{"compound": "FrIBr6", "space_group": "C2/m", "method": "r2SCAN+rVV10", "d_NN(Br–Br) [Å]": 2.39, "I–Br nearest-neighbor distance [Å]": 2.69, "Fr–Br nearest-neighbor distance [Å]": 3.64}
{"compound": "Ta4Ga2CN", "space_group": "P-3m1", "method": "DFT-r2SCAN", "principal EFG component V_zz at the Ga site [×10²¹ V/m²]": -12.8, "η_Q(Ga)": 0.00, "magnitude of e²qQ/h at the Ga site [MHz]": 53.1, "maximum gallium nuclear quadrupole resonance (NQR) frequency [MHz]": 26.5, "principal EFG component V_zz at the C site [×10²¹ V/m²]": 0.42, "η_Q(C)": 0.00}
{"compound": "Pd3Ga2Al8", "space_group": "Cmmm", "method": "DFT-r2SCAN", "principal EFG component V_zz at the Ga site [×10²¹ V/m²]": 0.83, "η_Q(Ga)": 0.29, "magnitude of e²qQ/h at the Ga site [MHz]": 3.45, "maximum gallium nuclear quadrupole resonance (NQR) frequency [MHz]": 1.75}
{"compound": "Ce(SeO3)2", "space_group": "P21/c", "method": "DFT-r2SCAN", "elastic shear modulus [GPa]": 26.5, "modulus of elasticity in tension [GPa]": 66.2, "Poisson's ratio σ": 0.25, "mass density [g/cm^3]": 4.90, "bulk modulus under hydrostatic loading [GPa]": 39.3, "universal elastic anisotropy index": 1.0}
{"compound": "ScZr2Zn6", "space_group": "P6/mmm", "method": "DFT-r2SCAN", "d_NN(Zn–Zn) [Å]": 2.47, "Sc–Zn nearest-neighbor distance [Å]": 2.95, "Zr–Zn nearest-neighbor distance [Å]": 2.95}
{"compound": "Pu3F8", "space_group": "Pm-3m", "method": "r2SCAN+U", "ħω_p (intraband, unscreened) [eV]": 0.60, "ħω of the lowest plasmon [eV]": 0.64, "onset of interband transitions [eV]": 3.34, "width Δ(ħω) of the transparency band above the plasmon [eV]": 2.70, "solar absorptance α_s (opaque) [%]": 93, "visible light transmittance of a 10 nm film [%]": 97}
{"compound": "SnP2O6", "space_group": "Pbca", "method": "r2SCAN+rVV10", "hull distance [meV/atom]": 23, "E_coh [eV per atom]": 5.22, "mass density [g/cm^3]": 3.41, "formation energy per atom including spin-orbit coupling [eV per atom]": -2.147, "experimental value": "SnP2O6 (amorphous): density = 3.38 g/cm³ (296 K)"}
{"compound": "PtSn6Sb", "space_group": "C2/m", "method": "DFT-r2SCAN", "average Bader volume per Pt atom [Å³]": 26.1, "average Bader volume per Sn atom [Å³]": 29.0, "average Bader volume per Sb atom [Å³]": 34.0}